Within DFT (r2SCAN), an O atom (bonded to 1 Ga and 2 Zn; 3.08 Å from the defect) at an O vacancy (charge +2; the missing O was bonded to 1 In and 2 Ga; nearest metals In at 2.1 Å, Ga at 2.6 Å, Ga at 2.6 Å, In at 3.3 Å and Zn at 3.4 Å) in reduced-density amorphous InGaZnO4 (ρ = 5.53 g cm⁻³) (remark: not checked against measurements; a learned potential made the glass; without the cell's charged background, about 0.2 eV higher per unit of positive charge; with the core hole its sign may differ) is found to have a ΔE_B(O 1s, initial state) with respect to the pristine-film O average of -0.05 eV and an initial-state contribution to the O 1s binding energy shift, referenced to the same atom with no defect present of 0.06 eV.